At the r2SCAN+rVV10 on rescaled rev-vdW-DF2 geometries level, the Ag_Mo defect 5.0 Å beneath the Si-terminated surface of tetragonal MoSi2(112) (remark: the same calculation in rev-vdW-DF2 missed its lab check on pure metals) shows a substitution energy (Ag taken from solid Ag, Mo returned to solid Mo) of 4.13 eV.

At the RPBE on rescaled rev-vdW-DF2 geometries level, C in place of one Ti atom 2.8 Å below the Si/Ti-terminated C54-TiSi2(131) surface (axes a < b < c, C relaxes off the site) (remark: the same calculation in rev-vdW-DF2 missed its lab check on pure metals; metastable, as a structure with a displaced host atom lies over 1 eV lower) shows a substitution energy (C taken from gaseous CH4 minus 2 H2, Ti returned to solid Ti) of 6.23 eV and a segregation energy (from the like site 4.6 Å deep, negative if this site is favored) of -0.24 eV.